First-principles data

Compound & Symmetry & Functional & Result \\
\hline
tetragonal Ba₂ZrSnO₆ & P4/mmm, no. 123 & SevenNet-l3i5 (machine-learned potential) & shear modulus (Hill average) 89.27 GPa; Young's modulus (Hill average) 222.3 GPa; Poisson's ratio (Hill average) 0.245; longitudinal speed of sound in a polycrystal 6.425 km/s; transverse speed of sound in a polycrystal 3.732 km/s; elastic Debye temperature 499.5 K \\
tetragonal CuIn₂BiSe₂ & I4̄m2, no. 119 & r2SCAN meta-GGA & shear modulus (Hill average) 17.88 GPa; Young's modulus (Hill average) 47.87 GPa; elastic constant C11 82.51 GPa; elastic constant C12 27.65 GPa; elastic constant C13 41.40 GPa; elastic constant C33 59.76 GPa \\